Simulation summary

According to PBEsol, LaIr2SiGe (#24) has a density of states within about 0.4 eV of the Fermi energy of 0.536 states/eV per atom and a ΔH_mix relative to LaIr2Ge2 (P4/nmm) and LaIr2Si2 (P4/nmm) of 3.020 meV/atom. According to vdW-DF-C09, a neutral Sb vacancy (5-fold site) in Ca2Rh4InSb3 (#115) (30 atoms/cell) has a density of states within about 0.4 eV of the Fermi energy of 0.588 states/eV per atom. According to r²SCAN+rVV10, a neutral Fe-on-Sc antisite in ScTaFe4 (F-43m) (24-atom cell) has a density of states within about 0.4 eV of the Fermi energy of 0.560 states/eV per atom, a spin polarisation in the vicinity of the Fermi level of -5.26 %, a net spin magnetic moment per cell of 33.97 Bohr magnetons and a maximum spin magnetic moment on a single atom of 3.115 Bohr magnetons. According to HSE06, Pt substituting for Fe (next to 1 Al and 13 Fe) in Fe8Al (#139) (substitution level 1/24) has a density of states within about 0.4 eV of the Fermi energy of 0.373 states/eV per atom, a spin polarisation in the vicinity of the Fermi level of -43.29 %, a net spin magnetic moment per cell of 65.5 Bohr magnetons and a maximum spin magnetic moment on a single atom of 3.072 Bohr magnetons. At the PBEsol level, Pd substituting for Au (site 2 of 5) in TiAu9 (#12) (substitution level 1/27) shows a density of states within about 0.4 eV of the Fermi energy of 0.475 states/eV per atom. At the HSE06 level, Au2Ag2Sn (#15) shows a density of states within about 0.4 eV of the Fermi energy of 0.241 states/eV per atom. At the LDA level, a neutral Te vacancy (4-fold site) in Sc3Te4 (#55) (28 atoms/cell) shows a density of states within about 0.4 eV of the Fermi energy of 0.589 states/eV per atom. According to HISS, neutral antisite Pt on the Hf sublattice in Hf3Pt2NiAl3 (#157) (27 atoms/cell) has a density of states within about 0.4 eV of the Fermi energy of 0.327 states/eV per atom.